Simulation summary

Y₃Ni₈Ga (#8), neutral gallium-on-yttrium antisite defect (Ga_Y) (next to 1 Ga, 12 Ni and 3 Y), 36-atom simulation cell by LDA => average DOS within approximately ±0.4 eV of the Fermi level 0.813 states/eV per atom
LaRu₂Ga₂B (#123), tin-for-gallium substitution (Sn_Ga), on 1 of 8 sublattice sites by r2SCAN => average DOS within approximately ±0.4 eV of the Fermi level 0.316 states/eV per atom
4Ha-TaSe₂, bromine-for-selenium substitution (Br_Se) (site 1 of 4), on 1 of 24 sublattice sites by HSE06+D3(BJ) => average DOS within approximately ±0.4 eV of the Fermi level 0.518 states/eV per atom
Sc₆Ir₅Pt (#65), neutral scandium-on-iridium antisite defect (Sc_Ir) (site 1 of 3), 36-atom simulation cell by HSE06 => average DOS within approximately ±0.4 eV of the Fermi level 0.292 states/eV per atom
Ga4N3As (Pm), Si substituting for As, 1 in 4 by PBEsol => average DOS within approximately ±0.4 eV of the Fermi level 0.090 states/eV per atom
Ni7As2Te (I4/mmm) by TASK => average DOS within approximately ±0.4 eV of the Fermi level 0.668 states/eV per atom
SnTiNb₂S₈ (#5), lithium-for-tin substitution (Li_Sn), on 1 of 4 sublattice sites by rev-vdW-DF2 => average DOS within approximately ±0.4 eV of the Fermi level 0.311 states/eV per atom
ScPt9Sn2 (P4/mmm), Bi substituting for Sn, 1 in 4 by PBEsol => average DOS within approximately ±0.4 eV of the Fermi level 0.422 states/eV per atom
Sc₄CSe₃ (#65), neutral carbon vacancy defect (Vac_C), 32-atom simulation cell by PBEsol => average DOS within approximately ±0.4 eV of the Fermi level 0.406 states/eV per atom
WMoSi2 (P4mm) by HSE06 => average DOS within approximately ±0.4 eV of the Fermi level 0.256 states/eV per atom
ScTe (#63) by OFR2 => average DOS within approximately ±0.4 eV of the Fermi level 0.690 states/eV per atom
Hf₄Zr₃Ti (#31), scandium-for-zirconium substitution (Sc_Zr) (site 1 of 2), on 1 of 12 sublattice sites by r2SCAN => average DOS within approximately ±0.4 eV of the Fermi level 0.926 states/eV per atom
RuPd₃Ge₄ (#6) by r2SCAN => average DOS within approximately ±0.4 eV of the Fermi level 0.319 states/eV per atom
BaCo₂Ga₉ (#191), neutral gallium vacancy defect (Vac_Ga) (10-fold site), 24-atom simulation cell by vdW-DF-cx => average DOS within approximately ±0.4 eV of the Fermi level 0.359 states/eV per atom
YCuZn (#157) by HSE06 => average DOS within approximately ±0.4 eV of the Fermi level 0.577 states/eV per atom
Mg₂Ni₃B (#166), neutral nickel-on-magnesium antisite defect (Ni_Mg), 24-atom simulation cell by PBEsol => average DOS within approximately ±0.4 eV of the Fermi level 0.593 states/eV per atom